Calculated properties

Cu2 Se4 Si1 Zn1 [Pmn21] was studied in r2SCAN's bands fitted to HSE06's (with spin-orbit coupling), where its SOC-included HSE06 gap of the input bands equals 1.64 eV. Bi1 Ga1 O3 [Pcca] was studied in r2SCAN's bands fitted to HSE06's (with spin-orbit coupling), where its SOC-included HSE06 gap of the input bands equals 2.91 eV. Ba1 Mg2 P2 [P-3m1] was studied in r2SCAN's bands fitted to HSE06's (with spin-orbit coupling), where its SOC-included HSE06 gap of the input bands equals 1.77 eV. Within r2SCAN's bands fitted to HSE06's (with spin-orbit coupling), Cd2SiS4 [I-42m] is found to have a SOC-included HSE06 gap of the input bands of 3.17 eV. chalcopyrite CuGaTe2 was studied in r2SCAN's bands fitted to HSE06's (with spin-orbit coupling), where its SOC-included HSE06 gap of the input bands equals 1.13 eV. Within r2SCAN's bands fitted to HSE06's (with spin-orbit coupling), Cu1 Ga1 S1 Se1 [I212121] is found to have a SOC-included HSE06 gap of the input bands of 1.73 eV. Within r2SCAN's bands fitted to HSE06's (with spin-orbit coupling), Hg2 Mg1 S3 [Imm2] (temperature: 600, bands: hse06, carriers: electrons, doping: 19) is found to have a SOC-included HSE06 gap of the input bands of 1.53 eV. Ca1 Hg1 O2 [R-3m] (temperature: 300, bands: hse06, carriers: electrons, doping: 19) was studied in r2SCAN's bands fitted to HSE06's (with spin-orbit coupling), where its SOC-included HSE06 gap of the input bands equals 3.70 eV. Within r2SCAN's bands fitted to HSE06's (with spin-orbit coupling), BiNbO4 [Pnna] is found to have a SOC-included HSE06 gap of the input bands of 4.11 eV. Within r2SCAN's bands fitted to HSE06's (with spin-orbit coupling), Ag1 In1 S4 Sn1 [Imma] is found to have a SOC-included HSE06 gap of the input bands of 1.45 eV. Within r2SCAN's bands fitted to HSE06's (with spin-orbit coupling), Rb2 S3 Sn2 [P21/c] (temperature: 600, bands: hse06, carriers: holes, doping: 19) is found to have a SOC-included HSE06 gap of the input bands of 2.47 eV. Within r2SCAN's bands fitted to HSE06's (with spin-orbit coupling), Li2 Se3 Sn1 [Cc] is found to have a SOC-included HSE06 gap of the input bands of 2.13 eV. Within r2SCAN's bands fitted to HSE06's (with spin-orbit coupling), Ba2 In1 Se5 Y1 [Cmc21] is found to have a SOC-included HSE06 gap of the input bands of 1.96 eV. Hg1 S4 Zn3 [Pmn21] was studied in r2SCAN's bands fitted to HSE06's (with spin-orbit coupling), where its SOC-included HSE06 gap of the input bands equals 2.38 eV. Within r2SCAN's bands fitted to HSE06's (with spin-orbit coupling), Cd4BeS5 [I-4] is found to have a SOC-included HSE06 gap of the input bands of 2.61 eV. Sr3BiN [Pm-3m] was studied in r2SCAN's bands fitted to HSE06's (with spin-orbit coupling), where its SOC-included HSE06 gap of the input bands equals 0.59 eV. Within r2SCAN's bands fitted to HSE06's (with spin-orbit coupling), Cd1 Mg1 Se1 Te1 [R3m] is found to have a SOC-included HSE06 gap of the input bands of 1.53 eV. Within r2SCAN's bands fitted to HSE06's (with spin-orbit coupling), wurtzite-derived MgGeN2 is found to have a SOC-included HSE06 gap of the input bands of 4.15 eV. B3 Ba5 C1 N1 O9 [C2221] was studied in r2SCAN's bands fitted to HSE06's (with spin-orbit coupling), where its SOC-included HSE06 gap of the input bands equals 5.06 eV. Within r2SCAN's bands fitted to HSE06's (with spin-orbit coupling), Cs2 Ge1 Se3 [C2/m] is found to have a SOC-included HSE06 gap of the input bands of 2.65 eV. Ca1 Sc2 Te4 [P2/m] was studied in r2SCAN's bands fitted to HSE06's (with spin-orbit coupling), where its SOC-included HSE06 gap of the input bands equals 0.54 eV. Within r2SCAN's bands fitted to HSE06's (with spin-orbit coupling), F1 H1 Mg1 O1 [Pnma] is found to have a SOC-included HSE06 gap of the input bands of 6.99 eV. Within r2SCAN's bands fitted to HSE06's (with spin-orbit coupling), Be4 Cd1 Te5 [I-4] (temperature: 900, bands: hse06, carriers: electrons, doping: 19) is found to have a SOC-included HSE06 gap of the input bands of 2.54 eV. Within r2SCAN's bands fitted to HSE06's (with spin-orbit coupling), Hf1 N2 Zn1 [P3m1] is found to have a SOC-included HSE06 gap of the input bands of 3.30 eV.